Calculated properties

isolated slab with 6 metal-atom layers built from bulk P21/c ZrO2 in the (010) orientation, added O coverage of 1 per 27 Å² on each face, bound as peroxide
functional: r2SCAN+rVV10
remark: not checked against measurements
surface stress f_xx (x along the 5.13 Å cell edge, tensile > 0): 0.62 N/m
surface stress component perpendicular to the 5.13 Å axis (positive in tension): 4.83 N/m
shear surface stress abs(f_12) (axis 1 along the 5.13 Å lattice vector): 0.07 N/m